DFT results

We ran PBE+D3(BJ) on Sb2SeSI2 (Pmc21) (remark: doubtful) and found that its m_h* (harmonic average over directions) is 0.793 m₀.

When ordered Si0.25Ge0.75 (P-4m2) is calculated with GFN1-xTB (tight binding), the highest zone-center phonon frequency of the computed cell is 317.3 cm⁻¹ and the mixing enthalpy (reference states: Si and Ge, both in space group Fd-3m) is -34.92 meV/atom.

When the (11-20) facet of GaInNAs (R3m) (d_slab = 5.7 Å) is calculated with DFT-r2SCAN, the ionization potential (IP) is 5.18 eV.

We ran DFT-PBE on a neutral In-site vacancy (next to 3 As and 1 P) in ordered In0.5Ga0.5P0.25As0.75 (R3m) (32-site supercell) (remark: doubtful) and found that its total spin moment per cell is 0.961 Bohr magnetons and its largest local magnetic moment (spin contribution) is 0.244 Bohr magnetons.